Calculated properties

compound, symmetry, case, functional, remark, result
tetragonal Ni₃InAl₂, No. 123, "(110) surface, film thickness 6.2 Å", GAM, doubtful, electronic density of states near the Fermi level (within about 0.2 eV) 0.585 states/eV per atom
hR24-tungsten triboride, -, -, SevenNet-0 (machine-learned potential), without LO-TO splitting, maximum zone-center phonon frequency (no LO-TO splitting) 888 cm-1
monoclinic TiNi₃, No. 12, "Co_{Ni} center (site 1 of 2), substituted fraction x = 1/27", r2SCAN, -, lattice parameter a 8.770 angstrom; lattice parameter b 5.044 angstrom; length of lattice vector c 6.841 angstrom; average distance from the dopant site to its 12 nearest neighbors 2.518 angstrom; relative change in mean atomic volume -0.125 %
trigonal HfSn₄S₂Se₈, No. 156, -, r2SCAN+D3(BJ), -, ΔEf -0.69 eV per atom
Ti3Ru4Al, Pmmm, -, r2SCAN, -, electronic density of states near the Fermi level (within about 0.4 eV) 0.390 states/eV per atom; Voigt–Reuss–Hill shear modulus 113.7 GPa; isotropic Young's modulus in the Voigt–Reuss–Hill (VRH) scheme 292.8 GPa; Poisson's ratio from the Hill-averaged bulk and shear moduli 0.287; longitudinal wave velocity of the polycrystalline aggregate 6.713 km/s; shear sound speed (polycrystalline) 3.668 km/s
orthorhombic K₂PdTe₂, No. 36, -, r2SCAN, -, electron effective mass 0.52 mₑ
monoclinic KLiTiCrSe₄, No. 10, -, WC, -, electronic density of states near the Fermi level (within about 0.4 eV) 0.380 states/eV per atom; spin polarisation near the Fermi level 92.37 %; highest spin magnetic moment among all atomic sites 3.261 Bohr magnetons
Sr3Si5, P31m, "neutral Si vacancy (8-fold site), 48-atom cell", r2SCAN, -, "avg. 1NN radial relaxation around the defect (+ outward, − inward) 0.061 angstrom; maximum host-atom displacement Δr_max 0.147 angstrom"
Sc3AsTe2, C2/c, "neutral Te-on-Sc antisite (site 2 of 2), 36-atom cell, from the pure elements", r2SCAN, -, ΔEf 3.01 eV
hexagonal HfRhAs, No. 189, -, PBEsol, -, C33 274.9 GPa; C44 95.01 GPa; Poisson's ratio from the Hill-averaged bulk and shear moduli 0.340; longitudinal wave velocity of the polycrystalline aggregate 4.841 km/s; shear sound speed (polycrystalline) 2.386 km/s; Debye temperature ΘD from the average sound velocity 316.8 K
tetragonal YbAu₂Si₂, No. 139, "(100) surface, film thickness 10.6 Å", PBEsol, doubtful, electronic density of states near the Fermi level (within about 0.2 eV) 1.592 states/eV per atom
tetragonal Sc₄LiAg₃Se₈, No. 82, -, HSE06, -, ΔEf -1.39 eV per atom